Computed values

Formula  Symmetry  Case  Functional  Remark  Result
RbTaP2O8  C2/m  -  AM05  doubtful  hole effective mass (harmonic mean over directions) 3.557 m_0
AlB2-type BaGa2  P6/mmm  -  SOGGA11  -  D(E) averaged from about 0.2 eV below to about 0.2 eV above EF 0.536 states/eV per atom; isotropic shear modulus μ (Hill approximation) 25.40 GPa; E_VRH 59.77 GPa; stiffness matrix element C11 77.11 GPa; stiffness matrix element C12 19.08 GPa; stiffness matrix element C13 7.12 GPa
AlBN2  P3m1  -  DFT (PBEsol)  -  V/N 8.2 Å^3/atom
Hf2PtSi2  C2/m  -  DFT-LDA  doubtful: it includes the strain energy of another functional's geometry  formation energy per atom -1.00 eV atom⁻¹
Ga5Al3N5As3  Pm  -  HSE06 hybrid DFT  -  D(E) averaged from about 0.4 eV below to about 0.4 eV above EF 0.153 states/eV per atom
Ga3AlTeSe3  P3m1  at 4 GPa  rev-vdW-DF2  -  hole effective mass (harmonic mean over directions) 0.172 m_0
Na2BeGeSb2  P3m1  -  PET-OMAD-S (machine-learned potential)  -  lowest optical phonon frequency at Γ (imaginary shown as negative) 34.40 cm⁻¹
Ag3CuIn4Te8  P-4  -  HSE06 hybrid DFT  -  calculated energy band gap 0.97 eV
AgCu4PdSn2  Pmm2  -  DFT (PBEsol)  -  V/N 14.9 Å^3/atom
Pb3ZrTi2O9  P4/mmm  -  HSE06 hybrid DFT  -  calculated energy band gap 2.76 eV
Cu2HgSnTe4  I-42m  +3% biaxial strain in the (100) plane, other dimensions held  PBE0  doubtful: the run may have ended in a false, metastable or unconverged electronic or spin state  calculated energy band gap 0.20 eV
GaBN2  P-4m2  -  DFT (PBEsol)  -  calculated energy band gap 3.01 eV
CaPbTe2  P4/mmm  -  SG4  -  bulk modulus B0 44 GPa
NbW2Al  P4/mmm  P4/mmm order with 33% unlike pairs  HSE12s  doubtful: it includes the strain energy of another functional's geometry  energy per atom referenced to the I4/mmm atomic arrangement -109.2 meV atom⁻¹
SrPd3Cu2  P6/mmm  on the lattice of SrPd3Au2  PBEsol+DMFT  -  calculated energy band gap 0.00 eV
NiRuF6  P312  -2% uniaxial strain along [1-100]  MACE-MPA-0 (machine-learned potential)  -  elastic strain energy 1.286 meV atom⁻¹; longitudinal stress in uniaxial tension (+) or compression (−) -1.720 GPa